Computed values

[r²SCAN] Ca24Mg7PdO32 in C2/m, (11-1) surface: surface energy = 1.18 J/m²
[r2SCAN+U+rVV10] CuO3Ta in C2/m, no. 12, (11-1) surface plane: surface energy = 0.81 J/m²
[r²SCAN] Al3CoTi2 in R-3m, no. 166, (11-20) surface plane: surface energy = 1.93 J/m²
[r²SCAN] Al3La5O18Ti3 in P3, no. 143, (01-11) surface plane: surface energy = 1.31 J/m²
[r2SCAN+rVV10] tin telluride in Pnma, no. 62, (100) surface plane: surface energy = 0.25 J/m²
[r²SCAN] Be8Ge8P15N in P1, (111) surface: surface energy = 1.15 J/m²
[r²SCAN] Be2SiS2Br4 in Ibam, (150) surface: surface energy = 0.03 J/m²
[r²SCAN] InGa4N5 in I-4, (130) surface: surface energy = 2.37 J/m²